Computed values

[r2SCAN] orthorhombic YPd2Cu2Ag [Imm2]: interband part of Im ε(ω) at a photon energy of 3 eV = 9.2, interband part of Im ε(ω) at a photon energy of 5 eV = 6.7
[r2SCAN] tetragonal LaMg2GaSi [I4mm]: color coordinate L* = 77, a* value = 1, b* coordinate in CIELAB colour space = 0.00, C* = 1
[r2SCAN] tetragonal Fe3Ir [I4/mmm]: average volume per atom = 12.9 Å^3/atom
[r2SCAN+U] trigonal CoAl2O4 (cobalt(II) aluminate) [P3m1]: average volume per atom = 9.5 Å^3/atom
[r2SCAN] orthorhombic PdPtB [Fdd2]: average volume per atom = 12.7 Å^3/atom
[r2SCAN] tetragonal Mo2CrRh9 [P4/mmm]: ρ × λ (worst axis) = 15.0 ×10⁻¹⁶ Ω m², spin polarisation of the current = -6 %
[HSE06] orthorhombic ZnGeO3 (zinc metagermanate) [Pnma]: calculated bandgap = 3.97 eV
[r2SCAN] rhombohedral Hf6SnC [R-3]: partial DOS of Hf 5d states at E_F per eV and Hf atom = 0.71, partial DOS of Sn 5s states at E_F per eV and Sn atom = 0.009, partial DOS of Sn 5p states at E_F per eV and Sn atom = 0.095, partial DOS of C 2p states at E_F per eV and C atom = 0.14